Calculated properties

bixbyite In2O3 in Ia-3, Zr on In's site next to interstitial F, charge +1, spin 1/2, on the In site with 6 O at a mean 2.19 Å, about C1 symmetry, nucleus: In with 6 O at 2.11 to 2.33 Å, 2.33 Å from the atom with the most spin
functional: DD-PBE0 on HSE06 geometries
remark: a lower, rearranged state exists
quadrupole coupling eQVzz/h of ¹¹⁵In: 141 MHz
net spin on the atom (in its Voronoi cell): -0.003 electrons